Computed values

When SrMo2O5 in Pmmm, orthorhombic is calculated with r²SCAN, the net magnetic moment is 0.00 μB per atom.
We ran r2SCAN+rVV10 on PbSnI3 in P-3m1, trigonal and found that its net magnetic moment is 0.00 μB per atom.